* GaRhO3 [No. 167], disordered solid solution: r2SCAN meta-GGA volume 10.2 Å³ per atom